{"formula": "ZrV₃N₄ (zirconium vanadium nitride)", "sg": "Pm3̄m", "xc": "MACE-MPA-0 (machine-learned potential)", "G_Hill [GPa]": 90.28, "aggregate Young's modulus Y (VRH) [GPa]": 240.3, "stiffness matrix element C11 [GPa]": 419.4, "stiffness matrix element C12 [GPa]": 145.7, "stiffness matrix element C44 [GPa]": 67.92, "Voigt-Reuss-Hill Poisson ratio ν_VRH": 0.331}
{"formula": "Ca₃MnO₄ (calcium manganese oxide)", "sg": "C2/m", "xc": "PBEsol", "average volume per atom [A^3/atom]": 12.8}